Relaxed structures from a DFT study of these cases:
- bulk wurtzite AlN; stress-free
- bulk bcc W; stress-free
- a shorted capacitor of wurtzite AlN (0001) between W(110) electrodes; 8 cation planes thick, bcc W strained to fit the film, abrupt single-domain model

They can include metastable forms, forms that only their symmetry keeps from distorting, and reference structures, such as a clean host or a free molecule. Many lattices were held, and may come from another functional. Learned potentials proposed many of the starting structures, and made any amorphous part.

A periodic stack of film and electrode (40 Al, 39 N and 30 W atoms), relaxed in r2SCAN+rVV10 with its third lattice vector free:
109
Lattice="0 5.3705 0 -7.7517 2.6853 0 4.2763 -0.8632 31.5833" pbc="T T T"
Al -4.582 2.608 0.008
N -4.587 2.666 1.912
N -1.483 2.69 1.885
N -6.157 5.321 1.89
N -3.035 5.332 1.931
N 0.073 5.343 1.902
Al -1.489 0.884 2.414
Al 0.064 3.554 2.447
Al -4.594 6.225 2.421
Al -6.139 3.549 2.462
Al -3.031 3.557 2.462
N -1.483 0.874 4.351
N -3.036 3.547 4.376
N -6.137 3.552 4.382
N 0.066 3.555 4.369
N -4.593 6.238 4.357
Al -4.582 2.652 4.908
Al -1.485 2.656 4.916
Al -6.136 5.347 4.908
Al -3.034 5.346 4.898
Al 0.055 5.344 4.904
N -4.588 2.655 6.841
N -1.486 2.659 6.826
N -6.136 5.341 6.84
N -3.035 5.346 6.817
N 0.063 5.342 6.838
Al -6.138 3.55 7.31
Al -1.493 0.874 7.392
Al 0.057 3.547 7.391
Al -3.03 3.561 7.388
Al -4.578 6.232 7.391
N -1.476 0.873 9.288
N -3.042 3.559 9.288
N 0.072 3.551 9.287
N -4.59 6.236 9.288
Al -4.546 2.641 9.915
Al -1.488 2.657 9.91
Al -3.029 5.343 9.91
Al 0.028 5.326 9.914
Al -6.135 5.384 9.918
N -4.596 2.664 11.768
N -1.483 2.664 11.776
N -6.134 5.334 11.77
N -3.031 5.35 11.774
N 0.078 5.347 11.765
Al -1.483 0.875 12.416
Al 1.613 0.869 12.428
Al -3.03 3.562 12.414
Al 0.064 3.553 12.423
Al -4.578 6.236 12.418
N -1.477 0.864 14.27
N 1.605 0.878 14.285
N -3.035 3.553 14.269
N 0.071 3.563 14.28
N -4.581 6.245 14.273
Al -4.592 2.67 14.919
Al -1.482 2.653 14.919
Al 1.623 2.673 14.935
Al -3.026 5.343 14.925
Al 0.059 5.348 14.949
N -1.482 2.644 16.767
N -4.61 2.682 16.767
N 1.629 2.692 16.797
N -3.023 5.335 16.782
N 0.051 5.351 16.825
Al -1.502 0.872 17.522
Al 1.586 0.914 17.483
Al -3.049 3.517 17.451
Al 0.06 3.549 17.471
Al -4.538 6.279 17.461
W -2.858 1.499 20.026
W -0.25 2.368 20.034
W 2.354 3.209 20.034
W -0.205 5.045 19.971
W 2.431 0.514 20.054
W -2.79 4.188 20.076
W 1.073 1.452 22.243
W -1.504 3.256 22.241
W -4.088 2.353 22.275
W 1.068 4.144 22.251
W -4.093 5.046 22.266
W -1.497 5.943 22.258
W 2.362 0.568 24.5
W -2.799 1.464 24.503
W -0.212 2.358 24.503
W 2.36 3.252 24.496
W -2.8 4.147 24.506
W -0.217 5.044 24.482
W 1.07 1.452 26.722
W -4.089 2.334 26.749
W -1.506 3.274 26.73
W 1.081 4.144 26.738
W -4.098 5.027 26.743
W -1.515 5.963 26.743
W 2.29 3.165 28.946
W -2.833 4.197 28.904
W -2.772 6.819 28.929
W 2.402 0.432 28.955
W -0.241 2.459 28.952
W -0.229 5.15 28.979
N -1.864 2.628 30.912
N -3.37 5.408 30.941
N 1.215 2.709 30.97
N 2.758 0.047 31.148
N -0.305 5.335 31.155
Al 2.791 1.831 31.525
Al -1.847 4.454 31.536
Al -3.437 1.817 31.575
Al 1.238 4.482 31.575
